Calculated properties

With r2SCAN+rVV10, we obtain for a C atom (in C12H33N4Zr; bonded to 2 H, N and C; C-N 1.45 Å, C-C 1.52 Å; one of 3 alike) of reacted Zr(NEtMe)4 (turned into C12H33N4Zr (with H from the slab, on O)) on β-Si3N4(0001) surface with 6.0 OH and 6.0 NH groups per nm² (0.67 nm⁻² coverage) (remark: the surface is metastable, as it has a lower form; other products may be lower) a shortest bond length C-H of 1.10 Å, a longest bond length C-H of 1.11 Å and a height above the adsorbate-free surface's top heavy atom of 3.0 Å.